Simulation summary

the (001) InPtSr surface (P213, No. 198) (10.5 Å thick film) was studied in DFT-PBEsol, where its surface formation energy equals 0.8 J m⁻². A Mg_Sn center in chalcopyrite SnZnP2 (I-42d, No. 122) (1-in-10 replacement) was studied in DFT-r2SCAN, where its substitutional energy equals 0.8 eV. Within DFT-r2SCAN, Au3Li2KP2 (R-3m, No. 166) is found to have a ΔHf of -0.5 eV/atom. Within PBE0, a Li_i× center in RbAsO2 (Pbcm, No. 57) (simulation box of 32 atoms) is found to have a theoretical largest energy gap near the Fermi level of 3.614 eV, a theoretical occupied-unoccupied gap of 1.528 eV, a total spin moment ms of the cell of 1 μB and a highest spin magnetic moment among all atomic sites of 0.155 μB. A Pb_Ga center in Ga2InZr2 (P4/mbm, No. 127) (1-in-12 replacement) was studied in PET-MAD-S 1.6 (machine-learned potential), where its substitutional energy equals 1.8 eV. Within rev-vdW-DF2, a V_Si× center (site 2 of 6) in Si6CGe5 (Pm, No. 6) (simulation box of 24 atoms) is found to have a mean density of states in a window of roughly ±0.4 eV centred on EF of 0.195 states/eV per atom. The (10-10) surface of MgIn2P2 (P63/mmc) (13.6 Å film) was studied in r²SCAN+D4, where its surface formation energy equals 1.3 J m⁻². Within EAM (force field), Al4CuTi5 (P4/mmm, No. 123) is found to have a stiffness matrix element C44 of 33.49 GPa, a νH of 0.348, a speed of sound (longitudinal, polycrystalline) of 5.217 km s⁻¹, a transverse wave speed cT in a polycrystalline solid of 2.517 km s⁻¹ and a Debye temperature from elastic constants of 328.6 K.